First-principles data

| compound | system | functional | remark | result |
|---|---|---|---|---|
| P-3m1 CaMg2Sb2(0001) on P63/mmc BaAgSb(11-20) | - | r2SCAN+rVV10 | - | work of separation 0.90 J/m²; shortest distance across 2.81 Å; interface dipole 0.09 eV |
| Pm-3m ZrIr3(100) on Cm InGa3N4(010) [wurtzite (11-20)] | - | r2SCAN+rVV10 | this method failed a lab check: work of separation | work of separation 3.95 J/m² |
| zirconium (0001) deposited on Bi$_2$TeO$_5$ (100) | - | r2SCAN+rVV10 with HSE06 band edges | this method failed a lab check: a barrier's change between two metals on one substrate | electron barrier 0.98 eV; hole barrier 2.10 eV |
| interfacial antimony impurity on silicon lattice sites, Er$_3$Si$_5$(11$\bar{2}$1) on Si(001) | 1.69×10¹⁴ cm⁻² | HSE | a nearly equal site gives another shift; the reference site may not be converged; a lone dopant may differ; an idealized interface; the same calculation in r2SCAN failed its lab check | segregation energy (from the interior of Si) -1.52 eV; segregation energy (from the interior of Er3Si5) -0.44 eV; partition energy (inside Er3Si5 less inside Si) -1.08 eV |
| titanium aluminide (101) on top of copper dialuminide (110) | - | r2SCAN+rVV10 | - | work of separation 3.10 J/m²; shortest distance across 2.57 Å; contact potential -0.05 eV |
| CuTi/a-HfO$_2$ interface | - | r²SCAN | a learned potential made the glass | work function of the parted electrode 3.559 eV; unrelaxed work of separation 3.405 J/m² |
| AgTi/a-HfO$_2$ interface | - | r2SCAN with HSE06 band edges | a learned potential made the glass; doubtful | hole barrier 4.27 eV |
| R-3m MoB2(10-14) on P-3m1 SrZn2As2(10-11) | - | r2SCAN+rVV10 | this method failed a lab check: work of separation | work of separation 1.44 J/m² |
| PtTeS/titanium nitride bromide bilayer | - | r2SCAN+rVV10 with HSE06 band edges | this method failed a lab check: barrier for holes | hole barrier from the lower sheet into the upper -0.446 eV |
| P-6m2 TaN(11-20) on P42/mnm MoO2(101) | - | r2SCAN+rVV10 | - | work of separation 4.17 J/m²; shortest distance across 2.09 Å |
| gallium nitride–a-Tm$_{0.6}$Al$_{0.4}$O$_{1.5}$ interface | - | dielectric-dependent PBE0 | a learned potential made the glass; 4f levels left out | calculated insulator gap 6.273 eV |
| amorphous Ge2Sc2O7 on 4H-SiC | - | r2SCAN with hybrid band edges | a learned potential made the glass | hole barrier 2.563 eV |
| yttrium (0001) on dititanium nitride (111) (anti-rutile type) | - | r2SCAN+rVV10 | - | work of separation 2.35 J/m²; work of adhesion (at most twice the metal's surface energy) 2.35 J/m²; contact angle 19 degrees; spacing 2.32 Å |
| YNi3 on GaN(0001) | - | r2SCAN with HSE06 band edges | this method failed its lab check | electron barrier 1.52 eV; hole barrier 1.63 eV |
| crystalline Nb$_3$YN$_4$/a-ZrO$_2$ interface, with 7 O/nm² at the interface | - | r²SCAN | a learned potential made the glass | work function of the parted electrode 4.603 eV |
| lanthanum lutetium oxide/BaZr$_{0.75}$Sn$_{0.25}$O$_3$ heterojunction, strained to LaLuO$_3$ (001) | - | a dielectric-dependent hybrid + SOC | this method failed a lab check: barrier for electrons | electron barrier from the first layer into the second -1.856 eV |
| thallium/zinc telluride (001) | - | r2SCAN with HSE06 band edges | this method failed a lab check: a barrier's change between two contacts on one III–V crystal; this method failed a lab check: a barrier's change between two nitrides or other such compounds on Si or Ge | electron barrier 1.39 eV; hole barrier 0.57 eV |
| vanadium diboride (10$\bar{1}$1) on top of vanadium dihydride (111) | - | r2SCAN+rVV10 | - | work of separation 2.34 J/m²; shortest distance across 1.38 Å; contact potential 0.19 eV |
| lanthanum hafnate (110) on top of gold (111) | - | r2SCAN+rVV10 | this method missed its lab check | static permittivity of the film along the normal 25.1 |
| P42/nmc HfO2(100) on Pa-3 FeS2(100) | - | r2SCAN+rVV10 | - | work of separation 0.55 J/m²; shortest distance across 2.76 Å; interface dipole 0.47 eV |
| AlInAs$_2$ (100) [zincblende (110)] with a zinc selenide (110) overlayer | - | r2SCAN+rVV10 with HSE06 band edges | not checked against measurements | valence offset (film less substrate) -0.89 eV; conduction offset (film less substrate) 0.05 eV |
| ZrBi/zinc oxide (0001) | - | r2SCAN with HSE06 band edges | this method failed its lab check | electron barrier -0.97 eV; hole barrier 3.47 eV |
| crystalline Ta3Mo on amorphous HfO2 with 7 O/nm² between them | - | r²SCAN | a learned potential made the glass | work function of the parted electrode 5.313 eV; unrelaxed work of separation 3.308 J/m² |
| iron (110) on top of yttrium orthovanadate (100) | - | r2SCAN+rVV10 | - | shortest distance across 1.91 Å; interface dipole 0.26 eV |